DFT results

Crystal & Space group & System & Functional & Result \\
\hline
W$_4$VGeSi$_9$ & I4mm & - & GGA-PBE & volumetric mass density 8.987 g/cm3; mean nearest-neighbor separation 2.589 Å; lattice parameter a 3.224 Å; lattice constant c 39.52 Å; V-site bond length averaged over the 10 nearest neighbours 2.586 Å \\
In4Te2SeS & P3m1 & P3m1 order with 12% unlike pairs & PBE+D3(BJ) & volumetric mass density 5.438 g/cm3; mean nearest-neighbor separation 2.724 Å; lattice parameter a 4.148 Å; lattice constant c 33.84 Å \\